Calculations on CaMgGe [F-43m] (-3% biaxial strain in the (111) plane) with GGA-PBE yield an energy relative to the unstrained structure of 12.30 meV/atom and a mean in-plane normal stress in the tension-positive convention of -2.577 GPa.
Calculations on ordered Mg0.2Zn0.8O [C2/m, #12] (+1.5% [001] uniaxial strain) with rigid-ion Morse (force field) yield an energy relative to the unstrained structure of 1.894 meV/atom and an axial stress under uniaxial loading (tensile positive) of 4.460 GPa.
With PET-OMAD-S (machine-learned potential), we obtain for AlZrCN [P4/mmm] (-0.75% biaxial strain in the (001) plane) an energy relative to the unstrained structure of 2.273 meV/atom and a mean in-plane normal stress in the tension-positive convention of -4.483 GPa.
Calculations on PbBi intermetallic [C2/m, #12] (-0.5% [100] uniaxial strain) with PET-OMAD-S (machine-learned potential) (remark: doubtful: it relaxed to a cell whose proportions differ from the given one's by over 8%) yield an energy relative to the unstrained structure of 0.052 meV/atom and an axial stress under uniaxial loading (tensile positive) of -0.107 GPa.
With GFN1-xTB (tight binding), we obtain for ordered In0.5Ga0.5N [Cm, #8] (-0.5% [001] uniaxial strain) an energy relative to the unstrained structure of 0.108 meV/atom and an axial stress under uniaxial loading (tensile positive) of -0.453 GPa.
Calculations on 15R-ZnS (ε_biax = -2% in the (0001) plane) with Stillinger-Weber (force field) yield an energy relative to the unstrained structure of 6.573 meV/atom and a mean in-plane normal stress in the tension-positive convention of -3.078 GPa.
Calculations on yttrium lutetium oxide (YLuO3) [R3c, #161] (ε = +1.5% along [11-20], all other strain components zero) with PET-MAD-S 1.6+D3(BJ) (machine-learned potential) yield an energy relative to the unstrained structure of 2.599 meV/atom and an axial stress under uniaxial loading (tensile positive) of 3.936 GPa.
Calculations on KCaCO3F [P-6m2] (+2% biaxial strain in the (0001) plane) with GGA-PBE yield an energy relative to the unstrained structure of 3.265 meV/atom and a mean in-plane normal stress in the tension-positive convention of 1.994 GPa.
Calculations on Ti5C2N3 [I4/mmm, #139] (ε_biax = +1% in the (110) plane) with GFN1-xTB (tight binding) yield an energy relative to the unstrained structure of 2.892 meV/atom and a mean in-plane normal stress in the tension-positive convention of 4.271 GPa.
Calculations on hafnium titanium nickel silicide (Hf2TiNiSi4) [Pm, #6] (shear strain of +1.8% between the [100] and [010] directions) with PET-MAD-S 1.6 (machine-learned potential) yield an energy relative to the unstrained structure of 1.492 meV/atom and a shear stress σs of 1.693 GPa.
Calculations on NaOH [R3m, #160] (shear strain of +1.5% between the [0001] and [11-20] directions) with GGA-PBEsol yield an energy relative to the unstrained structure of 0.166 meV/atom and a shear stress σs of 0.364 GPa.
With GGA-PBEsol, we obtain for wurtzite CdS [P63mc] (-2.4% uniaxial strain along [11-20]) an energy relative to the unstrained structure of 2.435 meV/atom and an axial stress under uniaxial loading (tensile positive) of -1.204 GPa.
Calculations on ordered W0.25Mo0.75 [P2/m, #10] (ε_biax = +0.75% in the (001) plane) with EAM (force field) yield an energy relative to the unstrained structure of 2.648 meV/atom and a mean in-plane normal stress in the tension-positive convention of 3.571 GPa.
With SevenNet-l3i5 (machine-learned potential), we obtain for lead hafnium selenide (PbHf3Se8) [Cmmm, #65] (-0.75% [010] uniaxial strain) an energy relative to the unstrained structure of 0.384 meV/atom and an axial stress under uniaxial loading (tensile positive) of -0.587 GPa.
Calculations on CdZn4SSe4 [Imm2] (+2.4% shear strain between [001] and [100]) with SevenNet-l3i5+D3(BJ) (machine-learned potential) yield an energy relative to the unstrained structure of 1.104 meV/atom and a shear stress σs of 0.640 GPa.
Calculations on MnFeGe [P63/mmc] (-0.5% biaxial strain in the (0001) plane) with CHGNet 0.3.0 (machine-learned potential) yield an energy relative to the unstrained structure of 0.547 meV/atom and a mean in-plane normal stress in the tension-positive convention of -1.351 GPa.
Calculations on LiSbO3 [R-3] (-4.5% biaxial strain in the (11-20) plane) with GGA-PBE yield an energy relative to the unstrained structure of 22.85 meV/atom and a mean in-plane normal stress in the tension-positive convention of -7.255 GPa.
With PBE+D3(BJ), we obtain for MgGeN2 [P3m1, #156] (ε_biax = -2.25% in the (0001) plane) an energy relative to the unstrained structure of 12.95 meV/atom and a mean in-plane normal stress in the tension-positive convention of -7.809 GPa.
With r2SCAN+D3(BJ), we obtain for Hg2Zn5S6Te [R3m] (+1% biaxial strain in the (0001) plane) an energy relative to the unstrained structure of 1.408 meV/atom and a mean in-plane normal stress in the tension-positive convention of 1.136 GPa.
Calculations on Nb2WMoS8 [P-6m2] (+0.5% uniaxial strain along [11-20]) with rev-vdW-DF2 yield an energy relative to the unstrained structure of 0.186 meV/atom and an axial stress under uniaxial loading (tensile positive) of 0.898 GPa.
Calculations on LaSb5O12 [R-3m, #166] (ε_biax = +1.5% in the (0001) plane) with PET-OMat-S (machine-learned potential) yield an energy relative to the unstrained structure of 4.601 meV/atom and a mean in-plane normal stress in the tension-positive convention of 3.280 GPa.
Calculations on titanium carbide (Ti4C3) [R3m, #160] (ε = +2% along [0001], all other strain components zero) with MACE-MPA-0 (machine-learned potential) yield an energy relative to the unstrained structure of 3.824 meV/atom and an axial stress under uniaxial loading (tensile positive) of 5.028 GPa.
Calculations on Zn2PCl [P3m1] (-1.2% biaxial strain in the (0001) plane) with MACE-MPA-0+D3(BJ) (machine-learned potential) yield an energy relative to the unstrained structure of 2.973 meV/atom and a mean in-plane normal stress in the tension-positive convention of -1.812 GPa.
With GGA-PBEsol, we obtain for Ag2H2OSe [Pm] (+1.5% shear strain between [010] and [100]) an energy relative to the unstrained structure of 0.037 meV/atom and a shear stress σs of 0.068 GPa.
With GGA-PBEsol, we obtain for a sheet of GeSb2Te4 (+1.5% biaxial strain in its plane) an energy relative to the unstrained structure of 3.291 meV/atom and an average in-plane stress σ2D (+ tensile, − compressive) of 1.629 N/m.
Calculations on SnSi3C2Ge2 [Pmm2] (+0.75% uniaxial strain along [010]) with PET-OMAD-S (machine-learned potential) (remark: doubtful: it relaxed to a cell whose proportions differ from the given one's by over 8%) yield an energy relative to the unstrained structure of 0.229 meV/atom and an axial stress under uniaxial loading (tensile positive) of 0.618 GPa.
Calculations on cesium hafnium iodide (Cs2HfI6) [Fm-3m, #225] (ε_biax = +2% in the (110) plane) with GGA-PBE yield an energy relative to the unstrained structure of 1.547 meV/atom and a mean in-plane normal stress in the tension-positive convention of 0.249 GPa.
With DFT-LDA, we obtain for rubidium tungsten oxide (RbW2O6) [Fd-3m, #227] (ε_biax = +0.8% in the (001) plane) an energy relative to the unstrained structure of 1.073 meV/atom and a mean in-plane normal stress in the tension-positive convention of 1.909 GPa.
With PET-OMat-S (machine-learned potential), we obtain for InGa2As2Sb [Imm2] (-1% biaxial strain in the (001) plane) an energy relative to the unstrained structure of 1.328 meV/atom and a mean in-plane normal stress in the tension-positive convention of -0.758 GPa.
Calculations on CdZnSn4O10 [Amm2] (-1% biaxial strain in the (010) plane) with r2SCAN meta-GGA yield an energy relative to the unstrained structure of 2.300 meV/atom and a mean in-plane normal stress in the tension-positive convention of -2.554 GPa.
Calculations on lithium manganese cobalt arsenide (Li2MnCoAs2) [P-4m2, #115] (-1.6% [100] uniaxial strain) with MACE-MPA-0 (machine-learned potential) yield an energy relative to the unstrained structure of 1.107 meV/atom and an axial stress under uniaxial loading (tensile positive) of -1.475 GPa.
Calculations on Sn4Se5S3 [Cm] (+4.5% uniaxial strain along [001], other dimensions held) with PBE+D3(BJ) yield an energy relative to the unstrained structure of 3.765 meV/atom and an axial stress under uniaxial loading (tensile positive) of 0.982 GPa.